* C on O's site in a stack of monoclinic HfO2(010) between TiN(001) electrodes, 9.3 Å from the electrode's outer plane at interface 1, in the monoclinic HfO2, at a site bonded to 3 Hf, 9.4×10¹³ per cm²: hybrid DFT (HSE06) (remark: one site in one model) stable charge state for E_F at the electrode Fermi level -2 e, electrons donated by the defect to the electrode (Bader) -0.97, minimum bond length at the C atom (C–Hf bond) 2.07 Å, Bader charge of the C atom -1.97 e